{"compound": "the reaction MoOF2* → MoF2* + O* on Mo(321)", "method": "optB88-vdW//rev-vdW-DF2", "remark": "the same calculation in rev-vdW-DF2 missed its lab check", "barrier height from the adsorbed reactant to the transition state [eV]": 0.52}
{"compound": "reaction Ru(cymene)(tmm)* → Ru(cyclo[C(C(CH3)2)CHCHC(CH3)CHCH])(tmm)* + H* on Ru(0001)", "system": "cymene: p-cymene, tmm: trimethylenemethane", "method": "r2SCAN+rVV10//rev-vdW-DF2", "remark": "the same calculation in rev-vdW-DF2 missed its lab check", "barrier height from the adsorbed reactant to the transition state [eV]": 0.18, "TS energy vs. gas-phase reactant [eV]": -2.10}